First-principles data

We ran r2SCAN on La<sub>2</sub>SeS<sub>2</sub> (Pnma, No. 62) and found that its atomic volume is 26.2 Å³ per atom.
When the (20-1) surface of LiAuO2 (C2/m) is calculated with r²SCAN+rVV10, the surface energy σ is 0.66 J/m2.
We ran LDA on HfN on 1.8 nm HfO2 and 0.7 nm SiO2, cap plane with 1 Al and 1 Sc, oxygen plane with 3 vacant, contact plane with 4 vacant and found that its V<sub>T</sub> is 0.421 V, its log₁₀ of the gate current density J<sub>g</sub> is -4.49 A/cm², its effective work function (EWF) is 4.63 eV and its work of separation (WoS) is 7.99 J/m2.
We ran r2SCAN on LiPbF<sub>3</sub> (P4mm, No. 99) and found that its volumetric mass density is 7.35 g cm⁻³ and its cohesive energy is 4.20 eV per atom.
We ran PET-MAD, on a structure that it relaxed and DFT didn't on the (210) surface of MgNiAs (Pnma) and found that its chlorine adatom adsorption energy E<sub>ad</sub> predicted by an ML potential on its own relaxed structure is -1.46 eV.
When CuGaI2 (P-3m1) is calculated with HSE06+D3, the computed direct band gap is 2.14 eV, the volumetric mass density is 5.13 g cm⁻³ and the decomposition energy (negative if stable) is 169 meV per atom.
We ran r2SCAN on MgTiN<sub>2</sub> (10-14) (R-3m, No. 166) and found that its ionization energy is 4.31 eV.
We ran HSE (33% exact exchange) defect energies in mass action on SnSe, doped with 10^18.2 cm⁻³ Na, grown at 310 °C with anion share 1 (remark: in holes, at the solubility limit) and found that its log10 of the doping limit per cubic centimeter is 18.82.
When H3C–Si–O–Si–F dimers at −2% strain is calculated with r²SCAN ΔSCF with a full core hole, the Si 2p core-level shift of the right atom is 1.79 eV.
When ZrSn<sub>2</sub>O<sub>6</sub> (Pnnm, No. 58) is calculated with r2SCAN, the computed band gap is 2.56 eV.
When Ga2O3 (I4/mmm) is calculated with r²SCAN+rVV10, the volumetric mass density is 6.15 g cm⁻³, the decomposition energy (negative if stable) is 361 meV per atom and the cohesive energy is 4.71 eV per atom. In experiments on Ga2O3 (C2/m), the cohesive energy is 4.94 eV per atom (heats of formation). In experiments on Ga2O3 (alpha, R-3c), the density is 6.44 g/cm³.
When Zr<sub>3</sub>Si<sub>4</sub>Te<sub>4</sub> (P4mm, No. 99) is calculated with the learned potential PET-MAD, at its own relaxed structure and not DFT's, the MLIP-relaxed volume is 24.99 Å³ per atom, the MLIP formation energy (MLIP-relaxed structures) is -0.557 eV per atom and the machine-learned force field energy above the hull of competing phases at MLFF-optimised geometries is 231 meV per atom.
We ran PBE-D3(BJ) on ATS-structured SiO<sub>2</sub> at a temperature of 340 K and a pressure of 6 bar and found that its framework energy above the quartz analogue is 10.2 kJ/mol per T.
We ran r²SCAN+rVV10 on CrTiO<sub>5</sub> (C2/c, No. 15) and found that its atomic volume is 12.9 Å³ per atom.
We ran r2SCAN on Tl<sub>2</sub>UO<sub>4</sub> (Cmce, No. 64) and found that its computed band gap is 2.18 eV.
We ran r²SCAN+rVV10 on Y<sub>3</sub>Ni<sub>4</sub>I (P-6m2, No. 187) (remark: the magnetic order is undecided) and found that its magnetic moment is 0.00 μ_B/atom.
When Tl<sub>2</sub>MoS<sub>4</sub> (I-42m, No. 121) is calculated with HSE06, the computed band gap is 2.26 eV.
When L12 ScIr<sub>3</sub> (111) (Pm-3m, No. 221) is calculated with RPBE, the O adsorption energy (RPBE) is -0.26 eV.
We ran HSE06 on CaLuO(BO<sub>3</sub>) (Pnma, No. 62) and found that its computed direct band gap is 6.14 eV.
When hydrogen in an interstitial position (H<sub>i</sub>) in Mg<sub>2</sub>Zr (P6<sub>3</sub>/mmc, No. 194) is calculated with r2SCAN, the H binding energy (one added atom) is 0.65 eV, the change in cell volume induced by one extra hydrogen atom is 1.2 Å³ and the H-induced change in net cell magnetic moment (one atom added) is -0.89 μ_B.
We ran r2SCAN on ScNiAs (Pnma) and found that its atomic volume is 15.2 Å³ per atom.
When the (0001) surface of LaAl2Si2 (P-3m1) is calculated with r2SCAN, the work function is 4.31 eV.
We ran r²SCAN+rVV10 on BiScGeTe<sub>4</sub> (Cm, No. 8) and found that its magnetic moment is 0.00 μ_B/atom.
We ran r²SCAN+rVV10 on LaRhP (103) (I4<sub>1</sub>md, No. 109) and found that its surface energy σ is 1.47 J/m2.